compound, symmetry, system, functional, remark, density of states N(E) averaged over approximately EF ± 0.2 eV [states/eV per atom]
Pd₃Cu₃Sn₂, #166, -, PBEsol, -, 0.351
AlBNAs, P3m1, on the lattice of AlBNP, r2SCAN+rVV10, doubtful, 0.216
TaVSe5, I4mm, at 2 GPa, PBEsol, -, 0.636
Zn₂PH, #187, at the lattice parameters of Zn₂PF, LDA, -, 0.081